Simulation summary

Task: estimate the r2SCAN+U result for Co$_2$CaO$_4$ (space group P2$_1$/m, #11) (temperature: 300).
Answer: four-phonon contribution to the total scattering rate of heat-carrying phonons at room temperature (BTE, r2SCAN+U) 3 % and MFP above which phonons contribute half of κ$_L$ at room temperature from the Boltzmann transport equation with r²SCAN+U 55.1 nm